DFT (PBEsol) run on monoclinic BiSc6InN8 in C2/m finished: DOS within ~0.4 eV of EF = 0.092 states/eV per atom
DFT (PBE) run on AlBN2 in P3m1 finished: direction-averaged optical dielectric constant = 4.892
DFT-LDA run on In3TeSeS, sheet finished: electron affinity = 4.41 eV
DFT (PBEsol) run on orthorhombic ordered Zr0.5Ti0.5O2 in Pmma finished: lowest zone-center optical phonon frequency (negative if imaginary) = -149.2 cm^-1, direction-averaged optical dielectric constant = 5.516, mean long-wavelength refractive index = 2.349 [measured: Zr0.5Ti0.5O2 (Pbcn): refractive index 2.2 (film, at 500 nm)]
DFT-LDA run on rocksalt BN finished: total-energy difference E − E_P63/mmc = 1652 meV per atom
DFT-LDA run on WReO6, 2D form, isotropic in-plane strain of +4.8% (remark: doubtful) finished: work function Φ = 6.17 eV
DFT (PBEsol) run on monoclinic H2CdTiO4 in Pm finished: ΔHf = -1.88 eV per atom
revPBE run on trigonal Ag2In2Bi in P3m1 finished: DOS within ~0.2 eV of EF = 0.404 states/eV per atom